As2Te3 (space group P21/c), temperature: 300, bands: hse06, doping: 19 | r²SCAN's bands fitted to HSE06's (with spin-orbit coupling) | band gap of the bands used, in HSE06 with spin-orbit coupling, negative for an overlap 1.06 eV